MnFePtNi<sub>9</sub> in #99, (001)-plane biaxial strain: -1.2% / DFT-PBEsol / mean density of states in a window of roughly ±0.4 eV centred on E<sub>F</sub> 1.197 states/eV per atom / electron spin polarization in an energy window around E<sub>F</sub> -28.17 % / maximum spin magnetic moment on a single atom 3.163 Bohr magnetons / energy relative to the unstrained structure 2.875 meV per atom / ⟨σ<sub>∥</sub>⟩ (tension positive) -3.515 GPa